alpha-MoO3 (Pnma, orthorhombic), nanosheet, thickness 1 layer | LDA | ionization energy 8.6 eV; vs expt.: MoO3 (Pnma): ionisation energy 9.5 eV
Si2N2O(110) slab (Cmc2_1, orthorhombic), 9.4 Å thin film | GGA-PBE | ionization energy 6.8 eV